| Crystal | System | Method | Remark | Result |
|---|---|---|---|---|
| amorphous Si3N4 with 4.3 F and 4.3 NH per nm² | etch step (*N)SiF3 + HCl(g) → *NH + SiClF3(g) (HCl breaking the last Si-N back bond; once the site has reacted with 2 HF), at the Si that starts bonded to F at 1.57, F at 1.57, F at 1.58 and N at 1.68 Å, whose 1.68 Å bond breaks, 1.16 nm² cell | HSE06-D3(BJ)//r²SCAN+rVV10 | r2SCAN+rVV10 missed its lab check on barriers; its edge-sharing tetrahedra may be unusually reactive; one patch of a glass that a learned potential made; one site of one small amorphous model; the reference surface relaxed to a lower form; the surface is metastable, as it has a lower form | E$_{a}$ (from the adsorbed state) 1.01 eV; transition-state energy relative to the separated reactants 0.66 eV; reverse barrier from the adsorbed products 0.84 eV |
| 4H-SiC(000$\bar{1}$) that is otherwise covered with H | reaction BH2* → BH* + H* (decomposition of an adsorbed fragment; the group's H moves to a surface C atom that is two bonds from its site) at two neighbouring top atoms (C-BH2 and bare C), 0.98 nm² cell | r²SCAN+rVV10 | this method missed its lab check on barriers | activation barrier 1.12 eV; reverse barrier 1.15 eV |
| strained Si$_{0.5}$Ge$_{0.5}$(001)-(2×1):Cl, lattice-matched in plane to Si (strain −2.0%) | reaction H2(g) + Cl* → H* + HCl(g) (exchange with a surface group; the two bonds swap partners) at a surface Si atom, 2.36 nm² cell | r²SCAN+rVV10 | not checked against measurements; one random arrangement of the alloy | E$_{a}$ from the adsorbed state 1.95 eV; transition-state energy relative to the separated reactants 1.92 eV; reverse barrier from the adsorbed products 1.33 eV |
| hydroxylated monoclinic HfO$_{2}$($\bar{1}$11) bearing 2.3 μ1-OH, 2.3 bridging OH and 2.3 H$_{2}$O per nm² | etch step *Hf + *OH + HF(g) + NH3(g) → *Hf-F + H2O(g) + NH3(g) (HF turning OH into H2O, with NH3 as the proton's relay), 1.31 nm² cell | rev-vdW-DF2//r²SCAN+rVV10 | not checked against measurements; a higher saddle may lie on the way; the saddle covers only a later part of the step | E$_{TS}$ − E$_{IS}$ 0.10 eV; transition-state energy relative to the separated reactants -1.87 eV |